First-principles data

Fe4CoAl2 (space group R-3m, rhombohedral), (0001) slab, d_slab = 5.8 Å by PBEsol+SOC → net magnetic moment μ 1.3 Bohr magnetons per atom
Nb3VS8 (space group Imm2, orthorhombic) by r2SCAN+D3(BJ) (remark: doubtful) → net magnetic moment μ 0.3 Bohr magnetons per atom
CoFCl (space group P2_1/m, monoclinic) by rVV10 → net magnetic moment μ 1.0 Bohr magnetons per atom
CeCd3 (space group I4/mmm, tetragonal) by r²SCAN → net magnetic moment μ 0.3 Bohr magnetons per atom